Computed values

p(2×2) asymmetric-dimer reconstruction of clean Ge(100), C atom (bonded to 3 C) of intact adsorbed Pt(MeCp)Me3, coverage 0.78 per nm²
functional: r²SCAN+rVV10
remark: partly dissociated, with a bond stretched by over 18%; at best metastable, as a reacted form is lower
minimum bond distance r$_{min}$(C–C): 1.36 Å
maximum C–C bond length: 1.49 Å
perpendicular height above the outermost heavy atom of the adsorbate-free substrate: 2.2 Å

pristine surface of amorphous Al$_{2}$O$_{3}$, C atom (bonded to 2 C and O, and to O of the surface) of intact adsorbed acetylacetone (enol), coverage 0.90 per nm²
functional: r²SCAN+rVV10
remark: one small patch, and a learned potential made the glass; at best metastable, as a reacted form is lower
minimum bond distance r$_{min}$(C–C): 1.49 Å
maximum C–C bond length: 1.51 Å
bonded C–O distance: 1.50 Å
C(adsorbate)-O(surface) bond distance: 1.43 Å
perpendicular height above the outermost heavy atom of the adsorbate-free substrate: 1.3 Å

monoclinic HfO$_{2}$ with a fluorinated (001) face carrying bridging fluorine at an areal density of 7.6 nm⁻², C atom (bonded to 3 C and Ru; one of 2 alike) of intact adsorbed Ru(EtCp)2, coverage 0.95 per nm²
functional: r²SCAN+rVV10
remark: one of several forms of this termination; the surface is metastable, as it has a lower form
minimum bond distance r$_{min}$(C–C): 1.43 Å
maximum C–C bond length: 1.50 Å
bonded C–Ru distance: 2.19 Å
perpendicular height above the outermost heavy atom of the adsorbate-free substrate: 4.5 Å